Simulation summary

selenium diffusion in bulk face-centered cubic silver by RPBE (remark: the same calculation in r2SCAN missed its lab check) → energy penalty for substitutional occupancy by Se relative to its most stable state there 0.00 eV, energy of substitutional Se paired with an Ag-site vacancy, relative to the lowest-energy Se state there 0.46 eV